MACE-MPA-0 (machine-learned potential) gives LuIn2N3 in Immm a mean atomic volume of 13 Å^3/atom.